Q: What does r²SCAN ΔSCF give for the Mg_Si–B_C pair in 4H-SiC (4H polytype, charge -1, on the C site with 4 Si at 1.89 Å and the Si site with 4 C at 1.89 to 1.90 Å, atom: B with 3 Si at 1.91 to 1.92 Å and 1 Mg at 2.31 Å, part of the defect) (remark: such values missed their lab check, which had only other elements)?
A: The initial-state term of ΔE_B(B 1s) (reference: B on the Si site, defect charge -1) is -1.42 eV.